compound; case; functional; remark; mean Bader charge (added F bonded to 2 Hf) [e]; mean F-Hf bond length (added F bonded to 2 Hf) [Å]
restructured pre-fluorinated monoclinic HfO₂(1̄11) carrying F, following adsorption of 3.1 HF molecules per nm²; cell area 1.31 nm²; r2SCAN+rVV10; a rebuilt layer, which a real surface needn't reach; -0.75; 2.072